| Compound | Symmetry | Functional | Atomic volume [A^3/atom] |
|---|---|---|---|
| rhombohedral Pb4SSe2Te | R3m | LDA | 28 |